First-principles data

r²SCAN+rVV10 predicts that a single Mo atom adsorbed on Pt(111) (remark: this method missed its lab check on metal adatoms; the program warned about an electronic state) has an adsorption energy from the free atom (negative if bound) of -4.503 eV.
r²SCAN+rVV10 predicts that one K atom on free-standing monolayer 1H-WS2 with two neighbouring S vacancies in the upper face (remark: this method missed its lab check) has a binding energy (at its deepest site, against the free atom, positive if bound) of 2.90 eV, an energy relative to the free atom (at the transition state for passing through) of 7.07 eV, an energy relative to bulk K (at its deepest site) of -1.98 eV, an energy relative to bulk K (at the transition state for passing through) of 7.99 eV, an energy relative to an adatom on the pristine sheet (at its deepest site) of -1.42 eV and an energy relative to an adatom on the pristine sheet (at the transition state for passing through) of 8.55 eV.
detailed balance with unit sticking on optB88-vdW//rev-vdW-DF2 predicts that the Si2H6 adsorbate on a Si/Ti-terminated (131) slab of C54-type TiSi2 (bulk axes a < b < c) (remark: the same calculation in rev-vdW-DF2 missed its lab check on binding energies) has a log10 of the desorption rate constant in s⁻¹ (200 °C) of 0.0, a log10 of the desorption rate constant in s⁻¹ (300 °C) of 2.9 and a log10 of the desorption rate constant in s⁻¹ (400 °C) of 4.9.
optB88-vdW//rev-vdW-DF2 predicts that the CH3C(CH2)(O)C(CH2)CH2/Ru(10-11) adsorption system (remark: the same calculation in rev-vdW-DF2 missed its lab check) has a formation energy (against CH4(g), H2O(g) and H2(g)) of 3.76 eV.
scalar-relativistic LDA predicts that the Ge–Tc pair (neutral atoms, isolated) (lowest-energy state found, with respect to the isolated atoms) (remark: not checked against measurements) has an interaction energy (1.3 Å apart) of 35.87 eV, an interaction energy (1.4 Å apart) of 21.14 eV, an interaction energy (1.5 Å apart) of 11.51 eV, an interaction energy (1.6 Å apart) of 4.990 eV, an interaction energy (1.8 Å apart) of -1.815 eV and an interaction energy (2 Å apart) of -4.284 eV.
transition-state theory on CCSD(T)//PBE0-D3(BJ) predicts that the gas-phase reaction SiH3Et → SiH4 + C2H4 (remark: not checked against measurements) has a log10 of the high-pressure rate constant in s⁻¹ (200 °C) of -24.8, a log10 of the high-pressure rate constant in s⁻¹ (300 °C) of -18.2 and a log10 of the high-pressure rate constant in s⁻¹ (400 °C) of -13.6.
PBEsol ΔSCF on r²SCAN geometries predicts that an O-on-N antisite adjacent to a vacant Si site in sinoite (disilicon dinitride oxide) (charge -3, atom: Si with 3 O at 1.60 to 1.67 Å and 1 N at 1.73 Å, part of the defect) (remark: such values missed their lab check; the frozen core may make Si's shifts 10 to 20% too large) has a core-level Si 2p binding-energy shift (relative to the perfect crystal) of -1.22 eV.
r²SCAN+rVV10 predicts that wurtzite Ga0.75Sc0.25N containing 8.33 at.% aluminum relative to total cations (σ = 0, single SQS configuration, Ga32Sc12Al4N48) has a mean Born effective charge of Ga (perpendicular to c) of 2.68 e, a mean Born effective charge of Ga (along c) of 2.78 e, a mean Born effective charge of Al (perpendicular to c) of 2.68 e, a mean Born effective charge of Al (along c) of 2.79 e, a mean Born effective charge of Sc (perpendicular to c) of 3.01 e and a mean Born effective charge of Sc (along c) of 3.30 e.
HSE06 on r²SCAN geometries predicts that a Ga atom (bonded to 4 O; 2.91 Å from the defect) at an O vacancy holding one H (charge -1; as H on metal; the missing O was bonded to 2 Ga and 1 Zn; nearest metals Zn at 1.5 Å, Ga at 1.7 Å, Ga at 2.1 Å, In at 3.3 Å and In at 3.8 Å) in amorphous InGaZnO4 with a low mass density of 5.24 g cm⁻³ (remark: such values missed their lab check; a learned potential made the glass; metals trap two of the electrons, and in HSE06 such forms are almost never as stable as charge +1) has a quadrupole coupling C_Q of ⁷¹Ga of -17.8 MHz.
r²SCAN-D4//PBE0-D3(BJ) gives the gas-phase reaction SnH3(tBu) → SnH3 + tBu a bond dissociation enthalpy at 298 K of 213.0 kJ/mol.
CCSD(T)//ωB97X-D3(BJ) gives the gas-phase dissociative electron attachment e⁻ + SeMe(NCO) → Se(NCO)⁻ + CH3 (remark: not checked against measurements) a thermochemical threshold energy at 0 K of -0.03 eV.
r²SCAN-D4//ωB97X-D3(BJ) predicts that the gas-phase dissociation MoCp(NH2) → MoCp + NH2 (remark: not checked against measurements) has a bond dissociation energy at 0 K of 4.08 eV.
harmonic transition-state theory on optB88-vdW//rev-vdW-DF2 gives the reaction SiCl* + H* → HCl* + Si* on Ru/Si-terminated CsCl-type RuSi(110) (remark: the same calculation in rev-vdW-DF2 missed its lab check on barriers) a log10 of the forward rate constant in s⁻¹ (200 °C, per site at unit coverages) of -2.8, a log10 of the forward rate constant in s⁻¹ (300 °C, per site at unit coverages) of 0.0, a log10 of the forward rate constant in s⁻¹ (400 °C, per site at unit coverages) of 1.9 and a log10 of the backward rate constant in s⁻¹ (300 °C, per site at unit coverages) of 11.7.
r²SCAN gives an O dangling bond (backed by one Si) with added H near the interface of SiO2 on Si0.75Ge0.25(110) strained to Si (5.8 Å into the a-SiO2 from interface 1) (remark: one site in one model; this method missed its lab check) a O-H bond length (charge state 0) of 0.959 Å, a harmonic O-H stretch wavenumber (charge state 0) of 3857 cm-1, an anharmonic O-H stretch wavenumber (charge state 0) of 3689 cm-1, a harmonic O-D stretch wavenumber (charge state 0) of 2808 cm-1 and an anharmonic O-D stretch wavenumber (charge state 0) of 2718 cm-1.
r²SCAN + Boltzmann transport with a constant mean free path gives La2C2Cl [C2/c] (r2SCAN structure, axes b < c < a) (remark: this method missed its lab check; the mean Hall coefficient's sign depends on the scattering that is assumed; so anisotropic that a polycrystal's value can lie far from the mean; numerically unsure, as it hardly conducts in one direction) an ordinary weak-field Hall coefficient at 295 K (negative if electron-like) (averaged over directions) of 20.6 ×10⁻¹⁰ m³/C.
r²SCAN gives fcc Cu(111) / ≈10 Å melt-quenched a-Ti3SiN4 / fcc Cu(111) (selected as lowest-energy of 3 small samples, stacking from the bottom, close-packed rows parallel, aligned leads) (remark: this method missed its lab check; a learned potential made the glass) a rigid work of separation (at the weakest rigid cut) of 1.95 J/m², a relaxed work of separation (at the weakest rigid cut) of 1.36 J/m², a rigid work of separation (between the lower Cu and the Ti3SiN4) of 2.66 J/m² and a rigid work of separation (between the Ti3SiN4 and the upper Cu) of 1.95 J/m².